Simulation summary

Compound	Symmetry	Case	Theory	Remark	Result
Ca5Rh14B10	Fmmm	(110) surface	r²SCAN	-	workfunction 4.31 eV
Al₁₆SnSi₇Se₈	I4̄	-	r²SCANh	-	heat of formation -0.38 eV atom⁻¹
Mg₁₆MnSn₁₅O₄₈ (magnesium manganese tin oxide)	R3	-	r²SCANh	the magnetic order is undecided	largest local moment 2.61 Bohr magnetons; saturation magnetization 0.04 T
Ni-Ga-Al compound Ni₅GaAl₂	Cmmm	-	r²SCAN	-	K0 189 GPa
2H-AgFeO₂	P6₃/mmc	-	r²SCAN+U	-	largest local moment 4.01 Bohr magnetons; saturation magnetization 0.00 T; ferromagnetic stabilization energy relative to the lowest competing magnetic order -13 meV per magnetic atom
RbPrB12	Fm-3m	interstitial Cl	r²SCAN	4f moments left out	binding energy for single-Cl insertion -4.26 eV; relaxation volume of one Cl interstitial 29.7 Å^3; change in total cell magnetisation on addition of one chlorine atom 0.00 Bohr magnetons
Y₂CI₂	P3̄m1	-	r²SCAN+rVV10	-	ρ 5.46 g/cm^3; energy relative to competing phases -7 meV atom⁻¹; cohesive energy (E_coh) 5.07 eV atom⁻¹
CsCl-type GdCd	Pm-3m	(100) surface	r²SCAN	-	γ_surf 1.13 J/m^2